Calculated properties

When the reaction SiCl3OC(CH3)(CHC(CH3)(O))* → acac* + SiCl3* on Si-terminated NiSi2(111) (acac: acetylacetonate) is calculated with harmonic transition-state theory on rev-vdW-DF2 (remark: this method missed its lab check on barriers; only an estimate, as no saddle converged), the log10 k_b (s⁻¹ per site, unit coverages) at 300 °C is -0.3 and the log10 of the reactive sticking probability at 300 °C is -2.2.
We ran GGA-PBEsol on Ti-substituted ZrO₂ with the tetragonal P42/nmc structure and an Ti cation fraction of 3.12% (zero external stress, random alloy modelled by one Zr₃₁TiO₆₄ SQS) (remark: the same calculation in r2SCAN+rVV10 missed its lab check) and found that its ε_r^S (static, mean) is 50.9, its lowest principal static dielectric constant at constant strain is 20.1, its intermediate principal static dielectric constant (strain-clamped) is 65.7 and its maximum principal static dielectric constant, strain-clamped is 67.1.
We ran rev-vdW-DF2 on the band of the antisymmetric deformation of SiH3 bonded to C (the higher in wavenumber of 2 such; one mode per cell) at the reacting site after the step SiH4(g) → SiH3* + H* (at two bonded surface atoms (bare Si and bare C)) on otherwise H-covered 4H-SiC(11-20) (1.1 nm² cell) (remark: not checked against measurements; the product may have lower forms) and found that its infrared intensity per cell for polarization perpendicular to the surface is 1.0 km/mol.
We ran ωB97X-D3(BJ) on the gas-phase abstraction Ru(C2H5)Cp(CO)2 + CH3 → Ru(CH3CH)Cp(CO)2 + CH4 and found that its ΔS‡(298 K, 1 bar) relative to separated reactants on the doublet surface is -132.8 J/(mol K) and its ZPE correction to the doublet barrier height measured from the isolated reactants is -3.9 kJ mol⁻¹.